Simulation summary

* o-hafnia (Pca2_1, #29), interstitial Fe atom: r²SCAN (remark: a lower state may be missing) unpaired electrons (charge -2) 0.0, local moment on the Fe atom (charge +5, in its PAW sphere) 2.32 μB, local moment on the Fe atom (charge +4, in its PAW sphere) 1.75 μB, local moment on the Fe atom (charge +3, in its PAW sphere) 0.95 μB, local moment on the Fe atom (charge +1, in its PAW sphere) 2.76 μB, local moment on the Fe atom (charge -1, in its PAW sphere) 1.44 μB
* alpha-Al2O3 (R-3c), Ge on Al's site next to a vacancy of O, net spin 0 μB at charge -1 and 1 μB at charge -2: r²SCAN mass-weighted displacement ΔQ between the charge states (-1/-2) 7.22 amu^½ Å, largest displacement of an atom between the charge states (-1/-2) 0.76 Å
* P63mc 4H-SiC with 1.56% substitution of C by Tl (7.6×10²⁰ cm⁻³), periodic array of neutral dopants, site beside 4 Si (hexagonal), at the undoped r2SCAN lattice, site symmetry 3m, no spin-orbit coupling: LAK on r2SCAN geometries (remark: not checked against measurements; another form is close in energy, and other methods may prefer it) shift on doping of the lowest level into which the valence band edge splits (majority spin) -0.119 eV, spectral weight of the lowest level into which the valence band edge splits (majority spin) 86 %, shift on doping of the second-lowest level into which the valence band edge splits (majority spin) 1.590 eV, spectral weight of the second-lowest level into which the valence band edge splits (majority spin) 9 %
* unfunctionalized AlN(10-10), ordered monolayer of the phosphonic acid C2H7O3P (R-PO(OH)2 → RPO3H* + H*, R = ethyl, H* on a surface anion), 3.24 molecules per nm², 1 per cell: rev-vdW-DF2 (remark: not checked against measurements; protons moved, so the layer isn't quite the equation's product) reaction energy per molecule (from the uncoated surface and the gas, negative if favourable) -6.70 eV, reaction energy per area (from the uncoated surface and the gas, negative if favourable) -21.7 eV/nm²
* aqueous Ge(SiH3)(OH)2-SiH3 + OH⁻ reaction (Ge–Si cleavage, SiGe cluster model), no further explicit waters, etchant at 1 mol/L, associative path: ωB97M-V/SMD//B3LYP-D4 (remark: this method missed its lab check; with so few waters the separated reactants lie too high, so the etchant seems too reactive) electronic energy of the reactant complex relative to the separated reactants -57.7 kJ/mol, electronic energy of the first transition state relative to the separated reactants (Ge-O forms and H transfer) -34.5 kJ/mol, electronic energy of the first intermediate relative to the separated reactants (adduct) -59.7 kJ/mol, electronic energy of the second transition state relative to the separated reactants (Ge-Si breaks) -19.2 kJ/mol, electronic energy of the second intermediate relative to the separated reactants (with the bond broken and a new group on the center) -18.6 kJ/mol, electronic energy of the third transition state relative to the separated reactants (H transfer) 8.6 kJ/mol
* diffusion of subsurface O toward the Ru(10-11) surface, the most weakly bound atom of an adsorbed layer of 15.1 O atoms/nm² (10 per cell), with the others left on the surface, from its most stable site 2.15 to 4.3 Å deep to that up to 2.15 Å deep: rev-vdW-DF2 + harmonic transition-state theory (remark: not checked against measurements) log10 of the rate constant in s⁻¹ (200 °C) 2.0, log10 of the rate constant in s⁻¹ (300 °C) 3.9, log10 of the rate constant in s⁻¹ (400 °C) 5.3
* bare cubic TaN(100), distorted, surface N atom (bonded to 5 Ta, and to Mg of the adsorbate; 0.5 Å below the adsorbate-free surface's top heavy atom) beside intact adsorbed MgCp2, coverage 0.65 per nm²: r2SCAN+rVV10 (remark: the thin slab distorts; the surface is metastable, as it has a lower form; partly dissociated, with a bond stretched by over 18%) shortest bond length N-Ta 2.24 Å, longest bond length N-Ta 2.37 Å, bond length N-Mg (to the adsorbate) 2.08 Å
* Ti2AlC (P6_3/mmc, #194), Pt diffusion via vacancies, on Al's site, paired with a vacancy of Al: RPBE on r2SCAN geometries (remark: the same calculation in r2SCAN missed its lab check) activation energy of diffusion at a fixed vacancy concentration 0.64 eV
* oxygen interstitial close to the amorphous Al2O3/amorphous In3GaZn2O8 interface, 2.9 Å into the amorphous Al2O3 from interface 2, bonded to 2 Al + 1 In at charge +2, bonded to 2 Al + 1 Zn at charge -2: HSE06 (remark: one site in one model; a metastable level; the defect moves or rebonds away from this site; its depth differs with its charge; this method missed its lab check; includes rebonding) mass-weighted displacement ΔQ between the charge states (0/-1) 12.8 amu^½ Å
* diamond cubic silicon (Fd-3m, #227), substitutional Sb dopant next to a substitutional Au dopant, charge 0, spin 1, about C3v symmetry, nucleus: Si with 4 Si at 2.36 Å, 5.9 Å from the atom with the most spin, mean of 6 alike: HSE06 (remark: the ground state is unsure; the isotropic part lacks core polarization) principal ²⁹Si hyperfine value (smallest in size) -9.34 MHz, principal ²⁹Si hyperfine value (middle in size) -9.64 MHz, principal ²⁹Si hyperfine value (largest in size) -16.3 MHz
* HfO2/Si(001) interface with a nearby oxygen vacancy, 2.7 Å into the amorphous HfO2 from interface 1, the upper (001) face of Si against HfO2, total charge 0, reaction: the O vacancy + H2 → 2 H on its cations: r²SCAN (remark: one path at one site in one model; the H2 is bound to the site; a doubtful saddle; no saddle lies above both ends; not checked against measurements) reverse barrier 2.09 eV
* TaC (Fm-3m), Ca on Ta's site: optB86b-vdW on r2SCAN geometries (remark: not checked against measurements) solution energy (against bulk Ca and bulk Ta) 1.58 eV